r²SCAN+SOC predicts that HgTe (P3221) (remark: The undoped crystal's own electrons and holes change the coefficient by 10 μV/K or more up to 10¹⁸ per cm³ at 600 K and up to 10¹⁹ at 900 K, and the second set's often at heavier doping and lower temperature too. Those values, of which some even have their sign reversed, hang on the gap, and on giving electrons and holes the same relaxation time. r2SCAN usually makes a gap too narrow. HSE06 gives these bands a gap of 0.89 eV) has an intrinsic carrier concentration at 600 K of 1.2e+17 cm^-3 and an intrinsic carrier concentration at 900 K of 2.1e+18 cm^-3.
r²SCAN+SOC predicts that hole transport in Y3Ga5TiO14 (P321, trigonal) has a Seebeck coefficient (1e+18 cm⁻³ doping, 600 K) of 750 μV/K, a Seebeck coefficient (1e+19 cm⁻³ doping, 600 K) of 552 μV/K, a Seebeck coefficient (1e+20 cm⁻³ doping, 600 K) of 354 μV/K and a Seebeck coefficient (1e+21 cm⁻³ doping, 600 K) of 165 μV/K.
r2SCAN meta-GGA gives Gd2SiO5 (C2/c) (at 300 K) a frequency at 50% cumulative lattice thermal conductivity of 45 cm^-1 and a frequency at 90% cumulative lattice thermal conductivity of 141 cm^-1.
r²SCAN+SOC gives Ca3BiP (Pnma, orthorhombic) (remark: The undoped crystal's own electrons and holes change the coefficient by 10 μV/K or more up to 10¹⁸ per cm³ at 900 K, and the second set's often at heavier doping and lower temperature too. Those values hang on the gap, and on giving electrons and holes the same relaxation time. r2SCAN usually makes a gap too narrow. HSE06 gives these bands a gap of 1.12 eV) a Seebeck coefficient α at 600 K without doping of -109 μV/K and a Seebeck coefficient α at 900 K without doping of -117 μV/K.
r²SCAN+rVV10 gives Ge2P2S6 (Pc, monoclinic) a Ge RMS displacement per axis at 298 K of 0.140 Å, a P RMS displacement per axis at 298 K of 0.114 Å and a S RMS displacement per axis at 298 K of 0.138 Å.
PBEsol+SOC predicts that Ta8Rh (I4/mmm, tetragonal) has a superconducting critical temperature T_c at μ* = 0.10 of 1.3 K and a superconducting critical temperature T_c at μ* = 0.16 of 0.32 K.
r²SCAN and r²SCAN+rVV10 gives AgSbSeS (R3m) a static relative permittivity of 17.4.
r2SCAN meta-GGA gives LiNbO3-type PbZnO3 (remark: may be too low, without LO-TO splitting) a phonon cut-off frequency ν_max of 595 cm^-1.